DFT results

With PBEsol, we obtain for Cd3SeTe2 (I-4m2) (-1.6% isotropic strain within the (001) plane) a theoretical lowest direct bandgap of 0.441 eV.

With PBE, we obtain for simple cubic Sn (initial space group: Pm-3m) a cell length a of 3.089 Å, a crystallographic density Dx of 6.686 g/cc, a nearest-neighbor distance averaged over all atoms of 3.089 Å and a shortest Sn–X distance (X any atom) of 3.089 Å. In the lab, Sn (white tin (β, body-centred tetragonal), I41/amd) shows a density of 7.3 g/cm³.

With revTPSS, we obtain for ordered Si0.5Sn0.5 (P63mc) a formation enthalpy of 0.16 eV per atom.

With PBE, we obtain for PtPdNi2Si4 (Pm) (-1.2% biaxial strain in the (100) plane) a mean density of states in a window of roughly ±0.4 eV centred on EF of 0.269 states/eV per atom.

With PBEsol, we obtain for Ga8P7As (R3) (-2% biaxial strain in the (0001) plane) an average volume per atom of 18.1 A^3/atom.

Calculations on rhombohedral BiAlO3 (R3c) with PBE yield a theoretical energy gap of 2.89 eV.

Calculations on ZnO (P63/mmc) with r2SCAN (remark: doubtful: it includes the strain energy of another functional's geometry) yield a formation enthalpy of -1.37 eV per atom. When ZnO (P63mc) is measured, the formation enthalpy is -350.46 kJ/mol (single crystal, 298.15 K, calorimetry).

Calculations on CsZnVF6 (Imma) with PBE+U yield a cell length a of 7.417 Å, a unit-cell parameter b of 7.626 Å and a unit-cell edge length c of 10.66 Å.

With EAM (force field), we obtain for TiAgAl2 (P4/mmm) (under an applied pressure of 6 GPa) (remark: doubtful: it relaxed to a cell whose proportions differ from the given one's by over 8%) an average volume per atom of 16.2 A^3/atom.

Calculations on MnVAs2 (P-3m1) with LAK yield a magnetic moment per atom of 1.07 Bohr magnetons per atom.

Calculations on Tl2CO (P3m1) with PBE yield an average volume per atom of 19.6 A^3/atom.

With PBEsol, we obtain for Sc2CuGa8 (P4/mmm) (remark: doubtful: it includes the strain energy of another functional's geometry) a formation enthalpy of -0.42 eV per atom.

With PBE, we obtain for Ni3Cu3Sn2 (Pmm2) a largest Cu–ligand distance in the first coordination shell of 2.892 Å.

Calculations on antiperovskite Ca3SnO (Pm-3m) with HSE06 yield a theoretical energy gap of 0.47 eV.

Calculations on a sheet of InSe (+4% uniaxial strain along a shortest lattice vector) with LDA (VWN) yield a harmonic average of the effective mass of holes over crystal directions of 0.707 mₑ.

Calculations on LiZn2Al2 (P4/nmm) with PET-OMAD-S (machine-learned potential) (remark: without LO-TO splitting) yield a highest Γ-point phonon frequency of 351 cm⁻¹.